First-principles data

Within r2SCAN, a (310)-oriented La2Al2Sn surface (space group P4/mbm) (remark: perhaps lowered by a distortion) is found to have a γ_surf of 0.88 J/m². a (1-10)-oriented CaAl2Si6O16 surface (space group P1) was studied in r2SCAN, where its γ_surf equals 1.43 J/m². Within r2SCAN, a (210)-oriented La9In4 surface (space group I4/m) is found to have a γ_surf of 0.87 J/m². Within r2SCAN, a (103)-oriented NbBe8Sn7As16 surface (space group I-4) is found to have a γ_surf of 0.84 J/m². Within r2SCAN, a (131)-oriented Nb2Al3 surface (space group Fdd2) is found to have a γ_surf of 2.07 J/m². a (41-50)-oriented PN5S3F2 surface (space group R3m) was studied in r2SCAN+rVV10, where its γ_surf equals 0.12 J/m². The (312) surface of BiMgS2Br (space group C2/m) was studied in r2SCAN, where its γ_surf equals 0.35 J/m². The (112) surface of NbPtSi (space group Pnma) was studied in r2SCAN, where its γ_surf equals 1.98 J/m². Within r2SCAN, a (10-12)-oriented MAX-phase V2GaN surface is found to have a γ_surf of 1.81 J/m². a (100)-oriented Ca2MoO4 surface (space group Pbca) was studied in r2SCAN+U, where its γ_surf equals 1.17 J/m². a (21-1)-oriented Sr2Cu(BO3)2 surface (space group P21/c) was studied in r2SCAN+U, where its γ_surf equals 0.77 J/m². Within LDA, the (0001) surface of Ti2ZnC (space group P63/mmc) is found to have a γ_surf of 1.86 J/m².